Simulation summary

According to DFT (PBEsol), SrCa2I6 in P-6 (remark: doubtful: the cell and its end members may not have kept one structure) has an enthalpy of mixing ΔH_mix from the P-62m end members SrI2 and CaI2 of -2.855 meV per atom.